According to transition-state theory on HSE06-D3(BJ)//r²SCAN+rVV10, the reaction O-H* + Mo(NMe2)4 → O-Mo(NMe2)3* + HNMe2 (Mo(NMe2)4 = tetrakis(dimethylamido)molybdenum) on amorphous HfO$_2$ with 6.7 OH per 100 Å² of surface (cell footprint 1.19 nm², gas pressure set to 10 Pa) (remark: r2SCAN+rVV10 missed its lab check on sticking probabilities; a spin crossing wasn't calculated; a structure isn't fully relaxed; its electronic state is in doubt; one patch of a glass that a learned potential made; the path was followed in a higher electronic state) has an Arrhenius activation energy E$_a$ with the adsorbed state as initial state, T = 250 °C of 0.12 eV and a lg(k/s⁻¹) for the reaction starting from the adsorbed state, 250 °C of 12.0. At the transition-state theory on optB88-vdW//r²SCAN+rVV10 level, the reaction O-H* + RuCpEt(CO)2 → O-Ru(C5H5)(CO)2* + C2H6 (RuCpEt(CO)2 = dicarbonyl(cyclopentadienyl)(ethyl)ruthenium) at a full inhibitor layer of bis(dimethylamino)dimethylsilane (bound by SiMe2(NMe2)2 + H* → SiC4H12N* + C2H7N; 2.1 per nm²), less one molecule per cell, on amorphous SiO2 with 4.1 OH per nm² (1.45 nm² cell, gas at 10 Pa) (remark: not checked against measurements; one patch of a glass that a learned potential made; the reference layer relaxed to a lower form; the slab has a lower form; with estimated vibrations) shows an Arrhenius activation energy E$_a$ with the adsorbed state as initial state, T = 250 °C of 1.75 eV, a lg(k/s⁻¹) for the reaction starting from the adsorbed state, 250 °C of -4.0, a log10 of the backward rate constant (s⁻¹) at 250 °C of -5.1, an Arrhenius-form activation energy for release of the gaseous product from the surface at 250 °C of 0.27 eV, a lg(k$_{des}$/s⁻¹) for gaseous product desorption, T = 250 °C of 11.4 and a log10 of the reactive sticking coefficient at 250 °C of -13.2. At the transition-state theory on optB88-vdW//r²SCAN+rVV10 level, the reaction Ru(EtCp)2 → C14H17Ru* + H* (by C-H scission; Ru(EtCp)2 = bis(ethylcyclopentadienyl)ruthenium) at a full inhibitor layer of octylphosphonic acid (bound by OctPO3H2 → PC8H18O3* + ½ H2; 5.4 per nm²) on clean Cu(111) surface (cell footprint 1.48 nm², gas pressure set to 10 Pa) (remark: not checked against measurements; a surface atom is drawn up, over an unknown barrier; from a constrained structure, not a true saddle; the inhibitors move aside, over an unknown barrier; with estimated vibrations) shows an Arrhenius activation energy E$_a$ with the adsorbed state as initial state, T = 250 °C of 6.42 eV, a lg(k/s⁻¹) for the reaction starting from the adsorbed state, 250 °C of -47.9 and a log10 of the reactive sticking coefficient at 250 °C of -61.1. At the transition-state theory on r²SCAN+rVV10 level, the reaction MoOCl4 → MoCl4* + O* (in which further bonds part too) on TiN(111) fully covered by F atoms sitting where the next N layer would be (cell footprint 0.93 nm², gas pressure set to 10 Pa) (remark: this method missed its lab check on sticking probabilities; a structure isn't fully relaxed; includes a rearrangement of the surface; its electronic state is in doubt; other bonds change too; the path was followed in a higher electronic state; the saddle may be that of another motion) shows an Arrhenius activation energy E$_a$ with the adsorbed state as initial state, T = 250 °C of 0.27 eV, a log10 A (s⁻¹), reaction from the adsorbed state, 250 °C of 12.6 and a lg(k/s⁻¹) for the reaction starting from the adsorbed state, 250 °C of 10.0.